Computed values

| Crystal | Symmetry | System | Method | Result |
|---|---|---|---|---|
| cubic potassium hexafluoroaluminate | - | - | HSE06 hybrid DFT | calculated minimum vertical gap between the valence and conduction bands 8.71 eV |
| chalcopyrite MgSnAs₂ | I4̄2d | - | r²SCAN+rVV10 | modulus of rigidity (G) 25 GPa; modulus of elasticity 64 GPa |
| LiNiPO4 | Pnma | - | r²SCAN+U | crystal density 3.88 g/cc; energy above the convex hull of competing phases -14 meV per atom |
| Zn2SiTe4 | I-4 | - | HSE06 hybrid DFT | calculated minimum vertical gap between the valence and conduction bands 1.80 eV; calculated band gap with SOC 1.32 eV |
| magnesium thiogallate | I4̄ | - | r²SCAN+rVV10 | magnetic moment 0.0 μB/atom |
| CaAlO(BO₃) | Ccc2 | - | the RPA on formation and cohesion (on r²SCAN's orbitals) | RPA cohesive energy 6.08 eV per atom; E_f (RPA) -3.19 eV per atom |
| ordered Mg₀.₅Hg₀.₅O | R3̄m | - | AFQMC on cohesion (with the RPA's size correction) | E_coh (AFQMC) 3.609 eV per atom; proportion of the cohesion energy arising from correlation effects 50 % |
| La₃CoSi₂ | Pnma | (100) face | r2SCAN meta-GGA | surface energy σ 0.9 J/m^2 |
| CaGeTe₂ | P4/mmm | - | r2SCAN meta-GGA | magnetic moment 0.0 μB/atom |
| Co₃Ga₂Ge | Cmmm | (010) face | r2SCAN meta-GGA | surface energy σ 1.4 J/m^2 |
| Hg₃Bi₄Sb₂ | P1̄ | - | HSE06 with spin-orbit coupling | calculated VBM–CBM gap 0.0 eV |
| NiVF₆ | R3̄ | - | LDA+U | spin-spiral rotation angle per unit length (generalized Bloch theorem) 0 ° per nm |